Computed values

formula, symmetry, theory, electron effective mass m_e* along the c direction [m₀]
Rb2KNpCl8, P2/m, r2SCAN+rVV10, 26